First-principles data

Q: What does r²SCAN give for Mn<sub>Pt</sub> (site 2 of 2) in CoPt<sub>3</sub>Ni<sub>4</sub> in P4/mmm (dopant: Mn, 8.33%)?
A: The density of states within about 0.4 eV of the Fermi level is 0.929 states/eV per atom, the spin polarisation near the Fermi level is -61.00 % and the largest spin moment on one atom is 3.986 μB.

Task: estimate the HSE12 result for H<sub>i</sub><sup>0</sup> in Hf<sub>6</sub>TiC<sub>7</sub> in R-3m (supercell of 42 atoms).
Answer: density of states within about 0.4 eV of the Fermi level 0.092 states/eV per atom

Q: What does r2SCAN+D3(BJ)-ATM give for Ga<sub>Ge</sub> in Ba<sub>2</sub>ZrGeO<sub>6</sub> in Fm-3m (1 in every 4 substituted) (remark: doubtful)?
A: The net spin moment of the cell is 0.000 μB and the largest spin moment on one atom is 0.000 μB.

Task: estimate the GGA-PBEsol result for ordered Sn<sub>0.4375</sub>Si<sub>0.5625</sub> in Cm.
Answer: lattice constant a 7.239 Å, lattice constant b 4.181 Å and lattice constant c 27.55 Å

Task: estimate the r²SCAN result for V<sub>Ga</sub><sup>0</sup> in LaRh<sub>3</sub>Ga<sub>2</sub> in P6/mmm (supercell of 36 atoms).
Answer: density of states within about 0.4 eV of the Fermi level 0.498 states/eV per atom

Q: What does GGA-PBEsol give for the (010) surface of Ag2ClBr in Fmm2 (5.9 Å film)?
A: The electron affinity is 4.0 eV.

Q: What does HSE06 give for LaAu<sub>4</sub>AgGa<sub>2</sub> (11-20) in R-3m (4.4 Å thick film) (remark: doubtful)?
A: The density of states within about 0.2 eV of the Fermi level is 0.544 states/eV per atom.

Task: estimate the PET-OMat-S+D3(BJ) (machine-learned potential) result for Ge<sub>Te</sub> in mercury telluride in F-43m (1 in every 27 substituted).
Answer: substitution energy 1.4 eV

Task: estimate the PBEsol+DMFT result for Heusler HfNi<sub>2</sub>Ga.
Answer: largest lasting moment of a d shell in the paramagnet 0.090 μB, largest instantaneous moment of a d shell 1.011 μB and mass enhancement of the quasiparticles 1.242

Q: What does GGA-PBEsol give for Ca<sub>4</sub>MoW<sub>2</sub>SeO<sub>16</sub> in P2?
A: The theoretical band gap is 3.6 eV.

Task: estimate the HSE06 result for the (101) surface of Hf2Rh2Au in P4/mbm (10.3 Å film).
Answer: work function 3.7 eV

Q: What does HSE06 give for F<sub>N</sub> in anti-ReO3 copper nitride (1 in every 8 substituted)?
A: The theoretical widest gap near the Fermi level is 1.125 eV and the theoretical gap between filled and empty levels is 1.125 eV.
Measurements on undoped Cu3N (anti-ReO3, Pm-3m) find an optical gap of 1.92 eV (UV-vis absorption).

Task: estimate the HSE06 result for ScHfIr<sub>2</sub> in Cmmm.
Answer: density of states within about 0.4 eV of the Fermi level 0.313 states/eV per atom

Task: estimate the r²SCAN result for V<sub>Au</sub><sup>0</sup> (next to 6 Au, 2 La and 4 Zn) in LaAu<sub>7</sub>Zn<sub>5</sub> in C2 (26-atom simulation cell, with respect to the elemental phases).
Answer: defect formation energy 0.8 eV

Task: estimate the r2SCAN+D3(BJ)-ATM result for Pd<sub>13</sub>Ag<sub>3</sub> in Amm2.
Answer: density of states within about 0.4 eV of the Fermi level 1.326 states/eV per atom

Task: estimate the GGA-PBEsol result for the (010) surface of In2Al in Fddd (7.2 Å film).
Answer: work function 4.1 eV

Q: What does r²SCAN give for a neutral Ni-on-Pt antisite in CoPtNi3 in I4mm (25-atom cell)?
A: The density of states within about 0.4 eV of the Fermi level is 1.162 states/eV per atom, the spin polarisation near the Fermi level is -71.63 %, the net spin moment of the cell is 23.17 μB and the largest spin moment on one atom is 2.067 μB.

Task: estimate the r²SCAN result for BaZnIn<sub>3</sub> in I4mm.
Answer: energy of formation -0.5 eV per atom

Q: What does MS0 give for a neutral Te-on-S antisite (site 1 of 4) in a sheet of Sb6S4Te5 (30-atom cell, from the pure elements) (remark: doubtful: it includes the strain energy of another functional's geometry)?
A: The defect formation energy is 0.1 eV.

Q: What does LDA give for ordered In<sub>0.4</sub>Ga<sub>0.6</sub>As<sub>0.6</sub>Sb<sub>0.4</sub> (1 0 0) in Imm2 (8.5 Å thick film)?
A: The ionization potential is 4.8 eV.

Q: What does mBEEF give for the (10-10) surface of Rb3HCl2 in P-3m1 (11.7 Å film) (remark: doubtful: it includes the strain energy of another functional's geometry)?
A: The surface energy is 0.3 J/m².

Task: estimate the HSE06 result for Nb<sub>2</sub>Au<sub>3</sub> in I4/mmm (remark: doubtful: it includes the strain energy of another functional's geometry).
Answer: energy of formation -0.1 eV per atom

Q: What does GGA-PBEsol give for the (11-20) surface of V2GaC in P63/mmc (7.3 Å film)?
A: The work function is 3.8 eV.

Task: estimate the GGA-PBEsol result for Sb<sub>S</sub> in FeSeS in P2<sub>1</sub>/c (1 in every 8 substituted) (remark: doubtful).
Answer: net spin moment of the cell 0.157 μB and largest spin moment on one atom 0.060 μB